DFT results

In4Al2NSb3As2 (Pm) was studied in HSE06, where its ΔH_mix relative to In4Al2NSb5 (Pm) and In4Al2NAs5 (Pm) equals 1.155 meV/atom.